| Crystal | Space group | System | Functional | Calculated energy band gap [eV] | experiment |
|---|---|---|---|---|---|
| tetragonal Pd7SnGe2(100) slab | I4/mmm | 4.0 Å film | HISS | 0.00 | - |
| orthorhombic V3PN(110) slab | Cmcm | 5.9 Å film | HSE06 hybrid DFT | 0.00 | bulk V3PN (filled Re3B type, Cmcm): band gap 0 eV (a metal, no gap) |
| monoclinic ordered Mg0.6Hg0.4S0.2Te0.8 | Cm | - | HSE06 hybrid DFT | 1.15 | - |
| monoclinic Ag2HgSiS3Te | Cm | - | HSE06 hybrid DFT | 1.14 | - |